Calculated properties

1. BiIn4Sb3 [P-43m], +4.5% biaxial strain in the (001) plane: DFT (r2SCAN) theoretical density 5.737 g cm⁻³, average nearest-neighbor distance 2.894 Å, shortest In nearest-neighbour distance 2.886 Å, distance from In to its farthest first-shell neighbor 2.939 Å, lattice strain perpendicular to the (001) planes -5.051 %